Simulation summary

MoO(N(CH3)2) adsorbed on Mo(111) by rev-vdW-DF2 => net charge of the adsorbed species by Bader analysis -0.98 e, work function change upon adsorption at one adsorbate per 1.2 nm² -0.41 eV, highest harmonic wavenumber of the adsorbate 2985 cm⁻¹
interstitial oxygen near the interface between amorphous Al$_{2}$O$_{3}$ and the underlying amorphous InGaZn$_{4}$O$_{7}$, 1.4 Å into the amorphous Al2O3 from interface 2, bonded to 2 Al + 1 In at charge +1, bonded to 2 Al + 1 In at charge -2, Fermi level at the VBM of amorphous InGaZn4O7, against O2 molecules by HSE06 (remark: one site in one model; the defect moves or rebonds away from this site; not checked against measurements) => formation energy, charge state +1 0.39 eV, formation energy, charge state 0 1.24 eV
MoC [P$\bar{6}$m2], slip by [0001] on (01-10) by r2SCAN => magnitude of the slip displacement vector 2.817 Å
wurtzite GaN [P6$_{3}$mc], Si replacing N, net spin 2 μB at charge +1 and 1 μB at charge 0 by HISS (remark: one charge is never the lowest (negative U); the same atoms are lower as another defect; the carrier changes its orbital on the way; from an extrapolated curve; such barriers missed their lab check, and real ones can be far lower) => ΔE$_{b}$ for electron capture, q = +1 (classical, from potential energy curves along the configuration coordinate) 1.30 eV, classical hole capture barrier at charge 0 from the configuration coordinate diagram 0.45 eV
Cr single atom on pristine 1H-phase WSe$_{2}$ monolayer, free-standing by r²SCAN+rVV10 (remark: this method missed its lab check) => binding strength at the deepest site, measured from the isolated atom (positive if bound) 0.89 eV, E$_{TS}$ − E$_{free}$ atom for penetration through the sheet 1.59 eV, relative energy of the deepest site (zero: Cr atom in its bulk) 2.86 eV, E$_{f}$ of the penetration transition state (μ_Cr = bulk Cr) 5.34 eV
Al_Hf–V_O complex at the 180° (100) domain wall in orthorhombic Pca2_1 HfO$_{2}$, with the tetragonal pattern reversed and the polar layers in register, charge +1, defect at (0, 0, 0) and (0.25, -0.25, 0.25) of the non-polar parent's cell, 3-fold O site, one defect per 51 Å² of wall, wall moving with oxygen crossing the cation plane by r²SCAN+rVV10 (remark: not checked against measurements) => total barrier to moving the same area of domain wall with no defect present 0.097 eV
cubic InP [F$\bar{4}$3m], La replacing In, neutral by r²SCAN + T-matrix (remark: not checked against measurements) => frequency of resonant phonon scattering 1.2 THz
single gas-phase pair of neutral O and Mg atoms, lowest electronic state found, head-on collision, by centre-of-mass energy by scalar-relativistic ωB97M-V (remark: not checked against measurements) => closest-approach distance at 1 eV 1.372 Å, closest-approach distance at 3 eV 1.302 Å, closest-approach distance at 10 eV 1.159 Å, closest-approach distance at 30 eV 0.959 Å, closest-approach distance at 100 eV 0.674 Å, closest-approach distance at 300 eV 0.4763 Å
Cu$_{2}$LiSi [Fm$\bar{3}$m] by PBEsol (remark: not checked against measurements) => ρ₀λ figure of merit in the constant-mean-free-path approximation 9.03 ×10⁻¹⁶ Ω m²
α-cristobalite SiO$_{2}$(101) with single silanols (one OH per surface Si) at 4.9 per nm², reaction O-Mo(NMe2)3* → O-MoH(NMe2)2* + MeN=CH2 (β-hydride elimination; following O-H* + Mo(NMe2)4 → O-Mo(NMe2)3* + HNMe2; the grafted Mo is bonded to one O of the surface), 1.63 nm² cell by ωB97M-V//r²SCAN+rVV10 (remark: not checked against measurements) => activation barrier 1.19 eV, ΔE‡_rev (adsorbed products) 0.18 eV
the gas-phase dissociative ionization e⁻ + Zn(NH2) → Zn + NH2⁺ + 2 e⁻ by PBE0-D3(BJ)//ωB97X-D3(BJ) (remark: not checked against measurements) => thermochemical threshold at 0 K 12.15 eV
cyclo[CH(SiI2)CHCHCHCH] adsorbed on Si-terminated ZrSi2(021) (axes c < a < b) by r²SCAN+rVV10//rev-vdW-DF2 (remark: the same calculation in rev-vdW-DF2 missed its lab check; some starts fell apart, so it may be short-lived) => formation energy referenced to gas-phase HI, SiH$_{4}$, CH$_{4}$ and H$_{2}$ 3.60 eV